Simulation summary

Task: estimate the r2SCAN result for defect zinc-blende Si₃P₄ (+1.5% biaxial strain in (110), no Poisson relaxation).
Answer: mean distance to the nearest neighbour 2.282 Å, shortest distance from Si to its first shell of neighbours 2.280 Å and longest distance from Si to its first shell of neighbours 2.293 Å

Q: What does SevenNet-l3i5 (machine-learned potential) give for V3Mo in P4/mmm?
A: The lowest optical phonon at the zone centre (negative if imaginary) is 117.4 cm⁻¹.